clean (110)-oriented molybdenum surface, one impact of a neutral 75 eV Ar atom, normal incidence, aimed 0.1 Å from the center of the widest gap in the top layer, impact parameters 1.56 and 1.72 Å to two top-layer Mo atoms, slab temperature 0 K, depth measured from the topmost host atom (negative above it) / r2SCAN molecular dynamics (remark: one trajectory, not a mean) / E_kin,slab(t = 305.7 fs): 19.32 eV / E_kin,slab(t = 349.4 fs): 17.11 eV / E_kin,slab(t = 685 fs): 11.72 eV